Computed values

formula; symmetry; case; theory; result
Fr₄HgSb₂; R3̄m; -; r²SCAN+rVV10; "computed direct gap E_g^dir 0.98 eV; computed band gap with SOC 0.69 eV; computed smallest same-k valence-to-conduction gap with SOC 0.80 eV"
NiAlSi; R-3m; -; r2SCAN meta-GGA; "Ni–Al nearest-neighbor distance 2.37 Å; Ni–Si nearest-neighbor distance 2.38 Å"
SrAu₃Sn; I4mm; 119Sn Mössbauer spectrum; r2SCAN meta-GGA; "Sn isomer shift relative to CaSnO₃ or SnO₂ 1.85 mm/s; Sn quadrupole splitting 0.06 mm/s"
MgIrTlH₆; P312; -; r²SCAN shifted to the HSE06 gap with spin–orbit coupling; "computed absorption onset energy minus bandgap 1.30 eV; direct-transition absorption onset at α = 10 × 10⁴ cm⁻¹ 3.90 eV; direct-transition absorption coefficient α(589 nm) 0.00 per μm; maximum theoretical PV efficiency for a 0.5-micrometer-thick absorber (direct absorption only) 1.2 %"